{"compound": "bare TiN (100) substrate", "system": "S atom (bonded to O) of intact adsorbed SOCl2, 0.86 nm⁻² coverage", "method": "PBEsol ΔSCF on r²SCAN+rVV10 geometries", "remark": "not checked against measurements; partly dissociated, with a bond stretched by over 18%; at best metastable, as a reacted form is lower", "core-level S 2p3/2 binding-energy shift (relative to S bonded to O and 2 Cl in gaseous SOCl2, after adding the adsorbate-free surface's work function) [eV]": -8.55}
{"compound": "pristine monoclinic ZrO2(-111)", "system": "S atom (in C4H9S; bonded to C, and to Zr of the surface; accepting an H bond from O) of reacted BuSH (split into C4H9S (on Zr) and H (on O)), 0.75 nm⁻² coverage", "method": "PBEsol ΔSCF on r²SCAN+rVV10 geometries", "remark": "not checked against measurements; other products may be lower", "core-level S 2p3/2 binding-energy shift (relative to S bonded to H and C in gaseous BuSH) [eV]": -2.56}
{"compound": "bare In0.5Ga0.5As(110)", "system": "S atom (in F3S, which has no bond to the surface; bonded to 3 F) of reacted SF6 (split into F3S (with no bond to the surface), F (on In), F (on As) and F (on Ga)), coverage 0.69 per nm²", "method": "PBEsol ΔSCF on r²SCAN+rVV10 geometries", "remark": "not checked against measurements; the alloy is an ordered stand-in; other products may be lower; less sure, as electrons probably drifted into a level that the hole pulls down; a charge-transfer final state, so the main line may lie higher", "core-level S 2p3/2 binding-energy shift (relative to S bonded to 6 F in gaseous SF6) [eV]": -5.56}
{"compound": "hydroxylated α-Al2O3(1-102) (4.1 terminal OH/nm², 4.1 bridging OH/nm²)", "system": "S atom (bonded to H and C, and to Al of the surface; accepting an H bond from O, donating an H bond to O) of intact adsorbed EtSH, 0.82 nm⁻² coverage", "method": "HSE06 ΔSCF on r²SCAN+rVV10 geometries", "remark": "not checked against measurements; at best metastable, as a reacted form is lower", "core-level S 2p3/2 binding-energy shift (relative to S bonded to H and C in gaseous EtSH) [eV]": -1.34}
{"compound": "Si(100)-(2×1):F with F–Si–Si–F dimers", "system": "S atom (in F4S, which has no bond to the surface; bonded to 4 F) of reacted SF6 (split into F4S (with no bond to the surface) and 2 × F (on Si)), 0.85 nm⁻² coverage", "method": "PBEsol ΔSCF on r²SCAN+rVV10 geometries", "remark": "not checked against measurements; other products may be lower; less sure, as electrons probably drifted into a level that the hole pulls down; a charge-transfer final state, so the main line may lie higher", "core-level S 2p3/2 binding-energy shift (relative to S bonded to 6 F in gaseous SF6) [eV]": -4.41}
{"compound": "adsorbate-free 4H-SiC(11-20) surface", "system": "S atom (bonded to H and C, and to Si of the surface) of intact adsorbed EtSH, 0.93 nm⁻² coverage", "method": "PBEsol ΔSCF on r²SCAN+rVV10 geometries", "remark": "not checked against measurements; at best metastable, as a reacted form is lower", "core-level S 2p3/2 binding-energy shift (relative to S bonded to H and C in gaseous EtSH) [eV]": 0.43}